{"compound": "amorphous SiO2 with 4.1 OH groups/nm²", "system": "Al atom (in C2H6Al; bonded to 2 C, and to 2 O of the surface) of reacted AlHMe2 (split into C2H6Al (on O) and H (on Si)), at a coverage of 0.69/nm²", "method": "r2SCAN ΔSCF on r2SCAN+rVV10 geometries", "remark": "not checked against measurements; one small patch, and a learned potential made the glass; the surface is metastable, as it has a lower form; other products may be lower", "core-level Al 2p3/2 binding-energy shift (relative to Al bonded to H and 2 C in gaseous AlHMe2) [eV]": -0.65, "initial-state part of the Al 2p3/2 shift (relative to Al bonded to H and 2 C in gaseous AlHMe2) [eV]": 0.29, "final-state (screening) part of the Al 2p3/2 shift (relative to Al bonded to H and 2 C in gaseous AlHMe2) [eV]": -0.94}